rhombohedral intermetallic SrMgPd4Sn2 [R-3m, no. 166]; r²SCAN+D3(BJ)-ATM; near-Fermi-level density of states (DOS, window half-width ≈ 0.2 eV): 0.423 states/eV per atom
orthorhombic CrZrTaC3 (chromium zirconium tantalum carbide) [Imm2, no. 44]; HSEsol; near-Fermi-level density of states (DOS, window half-width ≈ 0.2 eV): 0.129 states/eV per atom; spin polarization ratio near the Fermi energy: 12.27 %; highest spin magnetic moment among all atomic sites: 2.578 μ_B
hexagonal InSnSb (indium tin antimonide) [P63mc, no. 186]; HISS; near-Fermi-level density of states (DOS, window half-width ≈ 0.2 eV): 0.343 states/eV per atom
tetragonal intermetallic Ti5WMn4 [P4/mmm, no. 123]; PBEsol; near-Fermi-level density of states (DOS, window half-width ≈ 0.2 eV): 1.174 states/eV per atom; Voigt–Reuss–Hill shear modulus: 51.70 GPa; modulus of elasticity (Hill average): 142.8 GPa; C11: 313.7 GPa; C12: 144.6 GPa; C13: 148.5 GPa